Q: What does DFT (r2SCAN) give for a neutral Ga vacancy in TiMo₂Ga₂B₄ (Immm)?
A: The M_tot(with vacancy) − M_tot(pristine) is 0.00 Bohr magnetons.